First-principles data

Formula	Symmetry	System	Theory	Remark	Result
alpha-gallium mononitride	-	vacancy-Sn pair (Vac_N–Sn_Ga), charge +2, atom: Sn with 3 N at 2.10 to 2.11 Å, part of the defect	r²SCAN ΔSCF	such values missed their lab check, which had only other elements	core-level Sn 3d binding-energy shift (relative to Sn on Ga's site at charge +1) -0.02 eV; initial-state part of the Sn 3d shift (relative to Sn on Ga's site at charge +1) 0.31 eV; final-state (screening) part of the Sn 3d shift (relative to Sn on Ga's site at charge +1) -0.33 eV
rutile tin(IV) oxide	P42/mnm, no. 136	Sc incorporated on the Sn sublattice (Sc_Sn), charge -1, atom: Sn with 6 O at 2.04 to 2.08 Å, 3.2 Å from the defect	HSE06 ΔSCF on r²SCAN geometries	such values missed their lab check, which had only other elements	core-level Sn 3d binding-energy shift (relative to the perfect crystal) -0.49 eV
cubic Y2O3	Ia-3	Sn on Y's site, charge -1, on the Y site with 6 O at 2.28 Å, atom: Sn with 6 O at 2.37 to 2.55 Å, part of the defect	PBEsol ΔSCF on r²SCAN geometries	such values missed their lab check, which had only other elements	core-level Sn 3d binding-energy shift (relative to Sn on Y's site at charge +1) -1.31 eV
diamond cubic Si	Fd-3m	C on Si's site next to Sn on Si's site, charge 0, atom: Sn with 1 C at 2.28 Å and 3 Si at 2.57 Å, part of the defect	r²SCAN ΔSCF	such values missed their lab check, which had only other elements; one k-point can split like atoms by about 0.3 eV	core-level Sn 3d binding-energy shift (relative to Sn on Si's site at charge 0) 0.41 eV; initial-state part of the Sn 3d shift (relative to Sn on Si's site at charge 0) 0.34 eV; final-state (screening) part of the Sn 3d shift (relative to Sn on Si's site at charge 0) 0.07 eV
bixbyite In2O3	Ia-3	Sn on In's site next to interstitial O, charge +1, on the In site with 6 O at 2.13 to 2.23 Å, atom: Sn with 6 O at 2.02 to 2.15 Å, part of the defect	HSE06 ΔSCF on r²SCAN geometries	such values missed their lab check, which had only other elements	core-level Sn 3d binding-energy shift (relative to Sn on In's site at charge +1) 0.00 eV
indium gallium zinc oxide (InGaZnO4)	P2/m, no. 10	vacancy-Sn pair (Vac_Zn–Sn_In), Ga and Zn ordered in rows, charge -1, on the In site with 6 O at 2.17 to 2.23 Å, atom: Sn with 6 O at 2.02 to 2.16 Å, part of the defect	HSE06 ΔSCF on r²SCAN geometries	such values missed their lab check, which had only other elements	core-level Sn 3d binding-energy shift (relative to Sn on Ga's site at charge +1) -0.99 eV
alpha-SnO	P4/nmm	vacancy of O next to a vacancy of O, charge 0, atom: Sn with 2 O at 2.30 to 2.33 Å, 2.1 Å from the defect	HSE06 ΔSCF on r²SCAN geometries	such values missed their lab check, which had only other elements	core-level Sn 3d binding-energy shift (relative to the perfect crystal) -0.91 eV
beta-gallium sesquioxide	-	O-Sn pair (O_i–Sn_Ga), charge -1, on the O site with 3 Ga at 1.84 to 1.94 Å and the Ga site with 6 O at 1.94 to 2.07 Å, atom: Sn with 7 O at 2.06 to 2.21 Å, part of the defect	r²SCAN ΔSCF	such values missed their lab check, which had only other elements	core-level Sn 3d binding-energy shift (relative to Sn on Ga's site at charge +1) -0.94 eV; initial-state part of the Sn 3d shift (relative to Sn on Ga's site at charge +1) -0.87 eV; final-state (screening) part of the Sn 3d shift (relative to Sn on Ga's site at charge +1) -0.07 eV
diamond-cubic germanium	-	H-Sn pair (H_i–Sn_Ge), at the measured lattice, charge -1, atom: Sn with 4 Ge at 2.61 to 2.81 Å, part of the defect	PBEsol ΔSCF on r²SCAN geometries	such values missed their lab check, which had only other elements; one k-point can split like atoms by about 0.3 eV	core-level Sn 3d binding-energy shift (relative to Sn on Ge's site at charge 0) -0.61 eV
monoclinic hafnium(IV) oxide	-	Sn-Al pair (Sn_Hf–Al_Hf), charge -1, atom: Sn with 7 O at 2.04 to 2.60 Å, part of the defect	r²SCAN ΔSCF	such values missed their lab check, which had only other elements	core-level Sn 3d binding-energy shift (relative to Sn on Hf's site at charge 0) -0.11 eV; initial-state part of the Sn 3d shift (relative to Sn on Hf's site at charge 0) -0.09 eV; final-state (screening) part of the Sn 3d shift (relative to Sn on Hf's site at charge 0) -0.02 eV
amorphous SiO2 on rutile SnO2(101)	-	Sn atom (bonded to 6 O at 2.04 to 2.09 Å; 6.5 Å into the rutile SnO2 from the interface) in a stack	PBEsol ΔSCF on HSE06 geometries	atoms' shifts narrowly missed their lab check; one small model of the interface	core-level Sn 3d binding-energy shift (relative to the mean line inside the rutile SnO2) -0.09 eV; initial-state part of the Sn 3d shift (relative to the mean line inside the rutile SnO2) -0.09 eV; final-state (screening) part of the Sn 3d shift (relative to the mean line inside the rutile SnO2) 0.00 eV
low quartz (silicon(IV) oxide)	-	vacancy-Sn pair (Vac_O–Sn_Si), charge +2, atom: Sn with 5 O at 1.88 to 2.44 Å, part of the defect	HSE06 ΔSCF on r²SCAN geometries	such values missed their lab check, which had only other elements; an unsure alignment	core-level Sn 3d binding-energy shift (relative to Sn on Si's site at charge 0) 2.17 eV
wurtzite ZnO	P63mc	Sn on Zn's site next to a vacancy of Zn, charge 0, atom: Sn with 5 O at 1.93 to 2.26 Å, part of the defect	PBEsol ΔSCF on r²SCAN geometries	such values missed their lab check, which had only other elements	core-level Sn 3d binding-energy shift (relative to Sn on Zn's site at charge +2) -1.13 eV